Simulation summary

formula	case	method	remark	QTAIM charge of the attacked Ga center [e]	Bader charge of the leaving oxygen [e]	Bader charge of the nitrogen from the molecule [e]	AIM charge on the hydrogen atom being transferred [e]
InGaZnO4 in the amorphous state	reaction Ga-O + NH3 → Ga-NH2 + H-O of one molecule with one Ga-O bond, reactant state with adjacent molecule, typical Ga–O bond 1.84 Å, attacked Ga with 4 O, leaving O bonded to 2 Ga and 1 Zn, angles to the bond 111° and 113°	r²SCAN+rVV10	a learned potential made the glass; other bonds change too	1.88	-1.28	-1.38	0.52